Calculated properties

When LaIr3Pt2 (space group P6/mmm) is calculated with r2SCAN meta-GGA, the ΔE$_f$ is -0.56 eV atom⁻¹.